Calculated properties

LAK on r2SCAN geometries predicts that a Zn atom (bonded to 4 O at 1.94 to 2.09 Å) in amorphous phase of In-Ga-Zn-O with 1:1:2 cation stoichiometry (defect-free, quenched sample 6) (remark: such values missed their lab check; a learned potential made the glass; the sign means little, as η is near 1) has a ⁶⁷Zn NMR quadrupolar coupling parameter C_Q of -9.3 MHz.